Simulation summary

Formula & Symmetry & Case & Theory & Remark & Result \\
\hline
clean Cu(110) single-crystal surface & - & ordered monolayer of the amine C6H7N (R-NH2 → RNH2*, R = phenyl), coverage 4.46 molecules nm⁻², 2 per surface cell & rev-vdW-DF2 & - & mean number of bonds to the surface 1 per molecule; mean bond length from the molecule's N to the surface's Cu 2.17 Å \\
the reaction Al(C2H5)2* + CuI* → Al(C2H5)2I* + Cu* on Al/Cu-terminated θ-CuAl2(101) & - & - & optB88-vdW//rev-vdW-DF2 & the same calculation in rev-vdW-DF2 missed its lab check & activation barrier from the separately adsorbed reactants 0.06 eV \\
H loss from CH3CHCHC* to give CH2CHCHC* and H* on the Si-terminated (10-11) facet of hexagonal-phase MoSi2 & - & - & optB88-vdW//rev-vdW-DF2 & the same calculation in rev-vdW-DF2 missed its lab check & activation barrier from the adsorbed reactant 1.27 eV \\
amorphous indium gallium oxide with an atomic In:Ga ratio of 2:1 & - & O atom (bonded to 2 In and 1 Ga; 3.27 Å from the defect) (the higher in shift of 2 such) at an O vacancy holding one H (charge -1; as H on metal; the missing O was bonded to 1 In and 2 Ga; nearest metals In at 1.7 Å, Ga at 1.9 Å, Ga at 2.4 Å, In at 3.2 Å and Ga at 3.4 Å) & r2SCAN & not checked against measurements; a learned potential made the glass; it may ionize in a larger cell; metals trap two of the electrons, and in HSE06 such forms are almost never as stable as charge +1; without the cell's charged background, about 0.2 eV higher per unit of positive charge; with the core hole its sign may differ & initial-state O 1s binding-energy shift (relative to its element's mean in the defect-free film) -0.10 eV; initial-state O 1s binding-energy shift (relative to the same atom without the defect) -0.28 eV \\
α-cristobalite SiO2(101) with 4.9 single silanols per nm² & - & reaction CoCp(CO)2 → Co(C5H5)(CO)* + CO (neutral ligand's displacement), 1.63 nm² cell & r2SCAN+rVV10 & - & length of the new Co-O bond in the product 2.01 Å \\
cubic Y2O3 & No. 206 & substitutional Ca impurity at the Y site, charge 0, spin 1/2, on the Y site with 6 O at a mean 2.28 Å, about C1 symmetry, nucleus: Ca with 6 O at 2.29 to 2.52 Å, part of the defect, 2.52 Å from the atom with the most spin & DD-PBE0 on HSE06 geometries & a lower, rearranged state exists & quadrupole coupling eQVzz/h of ⁴³Ca -4.35 MHz; net spin on the atom (in its Voronoi cell) 0.000 electrons \\
vacant Ga site near the interface of pseudomorphic Al0.5Ga0.5N on GaN(0001) & - & d = 6.2 Å from interface 1 into GaN, (0001) Ga-face of GaN abutting Al0.5Ga0.5N, NN: 4 N & HSE06 & one site in one model; the defect moves or rebonds away from this site; this method missed its lab check & transition level above valence band of GaN (+4/+3) 0.18 eV; transition level below conduction band of GaN (+4/+3) 3.03 eV; transition level above valence band of Al0.5Ga0.5N (+4/+3) 0.65 eV; transition level below conduction band of Al0.5Ga0.5N (+4/+3) 3.50 eV; transition level above valence band of GaN (+3/0) 0.87 eV; transition level below conduction band of GaN (+3/0) 2.34 eV \\
amorphous indium gallium oxide with an atomic In:Ga ratio of 1:5 & - & O atom (bonded to 3 Ga; 2.83 Å from the defect) at interstitial H (charge -1; as H on metal; nearest metals Ga at 1.5 Å, Ga at 3.0 Å, Ga at 3.0 Å, Ga at 3.2 Å and Ga at 3.3 Å) & HSE06 on r2SCAN geometries & such values missed their lab check; a learned potential made the glass; usually not the lowest form at this charge & quadrupole coupling C_Q of ¹⁷O 3.52 MHz \\
polar-face SiO2/4H-SiC structure with one Si atom near the interface replaced by Hf & - & 2.5 Å into the amorphous SiO2 from interface 2, the C face, (000-1), of 4H-SiC against SiO2, at a site bonded to 1 C + 3 O & HSE06 & one site in one model; includes a wider rearrangement of the stack; its rebonding leaves an atom further out short of a bond; this method missed its lab check & transition level above valence band of amorphous SiO2 (-1/-2) 4.79 eV; transition level below conduction band of amorphous SiO2 (-1/-2) 2.68 eV \\
electrode reaction [Cu(C6H8N3O2)(H2O)4]⁺ + e⁻ ⇄ [Cu(C6H8N3O2)(H2O)] + 3H2O (aqueous) & - & ligand, in any protonation state: L-histidinate & LC-ωPBE-D3(BJ)/SMD//B3LYP-D4 with no outer waters and a literature proton hydration energy & the same calculation in ωB97M-V/SMD missed its lab check; the method's mean absolute error on like measurements is 0.44 V & standard reduction potential vs SHE 0.37 V \\
diamond cubic Si & Fd-3m & Au on Si's site next to In on Si's site, charge +1, spin 1/2, about Cs symmetry & r2SCAN on HSE06 geometries & - & net spin on all the Au atoms 0.13 electrons; net spin on all the In atoms 0.01 electrons; net spin on all the Si atoms 0.86 electrons \\
bulk CaF2 crystal & Fm-3m & etch reaction CaF2(s) + PMe3(g) → CaF2(PMe3)(g) & rev-vdW-DF2//r2SCAN+rVV10 & only r2SCAN+rVV10 has a lab check's verdict & overall reaction energy per atom removed 3.34 eV \\
polar orthorhombic (Pca21) Hf0.5Zr0.5O2 with Mg on 6.25% of the cation sites and compensating vacancies on 3.12% of the O sites & - & Hf15Zr15Mg2O62 SQS supercell, one configuration, matched to the polar phase's (111) plane at -2% biaxial strain, own lowest-energy orientation & r2SCAN+rVV10 & - & volume per cation site 32.77 Å³; mean in-plane stress (positive if tensile) -7.3 GPa \\
perovskite-type SrZrO3 with 2 N and 1 vacancy, both on the O sublattice, per 8 formula units & - & most stable configuration found, fully relaxed, P1 symmetry, pseudocubic a ≤ b ≤ c & PBEsol & not checked against measurements; includes local shifts around the defects & mean polar displacement of Zr along a 0.008 Å; mean polar displacement of Zr along b 0.005 Å; mean polar displacement of Zr along c 0.018 Å \\
surface-fluorinated monoclinic HfO2(-111) (F coverage: 18.3 atoms/nm²) & - & reaction Hf(NH3)* + NH3(g) → Hf(NH3)2* at a top Hf atom (originally bonded to 6 F; already out on the surface, 6.3 Å from its lattice site), on a reconstructed surface, cell area 1.31 nm² & RPBE//r2SCAN+rVV10 & not checked against measurements; the surface has many rebuilt forms, and lower ones may exist; the surface is metastable, as it has a lower form & reaction energy of the ligand's uptake -1.16 eV \\
a single N adatom on Rh(111) & - & - & RPBE & not checked against measurements & adsorption energy from the free atom (negative if bound) -5.176 eV \\
zero-bias junction of FE Hf0.5Zr0.5O2(001) (Pca2_1) with Ti-terminated TiN(111) on both sides & - & 8 cation planes thick, ordered alloy, rock-salt TiN strained to fit the film, abrupt single-domain model, polarization counted from cubic fluorite, with 1/2 O added and 1/2 H added for each outermost cation at its top interface, polarized away from the top interface & r2SCAN+rVV10 & not checked against measurements; the film became distorted at an interface & out-of-plane electric field in the film (negative if it opposes the polarization) -2.4 MV/cm \\
molybdenite (MoS2) & No. 194 & substitutional Gd impurity at the Mo site & HSE06 & not converged with the cell's size; not checked against measurements; 4f levels left out & transition level below conduction band (-1/-2) 0.50 eV \\
Ir & No. 225 & (111) cleavage through a layer of substitutional Y on Ir sites, Y areal density 3.91 nm⁻², i.e. 1 per 4 in-plane primitive cells, uncharged cell, interlayer spacing 2.22 Å at the cut & PBEsol on rescaled r2SCAN geometries & the same calculation in r2SCAN missed its lab check & change in the relaxed work of separation per Y atom (its segregation energy from the crystal to the new surface, negative if it embrittles) -1.81 eV; relative change in the relaxed work of separation (from the pure crystal's) -21.4 % \\
MgZnO2 (Pmc21) with Ge on 6.25% of the Zn sites (1.3×10²¹ cm⁻³) & - & ordered alloy, periodic array of neutral dopants, at the undoped r2SCAN lattice, site symmetry m, no spin-orbit coupling & LAK on r2SCAN geometries & not checked against measurements; another form is close in energy, and other methods may prefer it & band velocity relative to the undoped band's (corrected for the array's band folding, conduction band, at the level that one electron per dopant would reach) 0.93; spectral weight kept by the unfolded band (conduction band, at the level that one electron per dopant would reach) 79 %; share of the band on Ge (conduction band, at the level that one electron per dopant would reach) 3.7 %; share of the band on the replaced atom before doping (conduction band, at the level that one electron per dopant would reach) 2.0 % \\
rhombohedral BaTiO3 & No. 160 & substitutional Pt impurity at the Ti site & HSE06 & - & distance from the Pt atom to its nearest neighbour, O (charge 0) 2.01 Å; displacement of the Pt atom from the lattice site (charge 0) 0.19 Å; distance from the Pt atom to its nearest neighbour, O (charge -1) 2.03 Å; displacement of the Pt atom from the lattice site (charge -1) 0.17 Å; distance from the Pt atom to its nearest neighbour, O (charge -2) 2.04 Å; displacement of the Pt atom from the lattice site (charge -2) 0.15 Å \\
the reaction CoH(PF3)4* → CoH(PF3)3* + PF3* on Co(0001) & - & - & RPBE//rev-vdW-DF2 & this method puts whole depositions too far uphill & reaction energy (each species adsorbed separately) -1.17 eV \\
TaCl5 adsorbed on fluorinated anatase TiO2(101), with 5.2 terminal F and 5.2 bridging F per nm² & - & not dissociated, surface concentration 0.86E14 cm-2 & r2SCAN+rVV10 & - & net Bader charge on the adsorbate 0.02 e; vacuum level shift on adsorption 0.33 eV \\
α-phase PdCl2(110) & - & top Pd atom (originally bonded to 4 Cl) carrying 1 NMe2 (the surface has 1 Cl fewer), 1.55 nm² surface cell & r2SCAN+rVV10 & - & Bader charge of the Pd atom 0.68 e; total Bader charge of the ligands -0.04 e; outward displacement of the Pd atom 0.35 Å; length of the Pd atom's shortest bond to the surface 2.33 Å; number of the Pd atom's remaining bonds to the surface 3 \\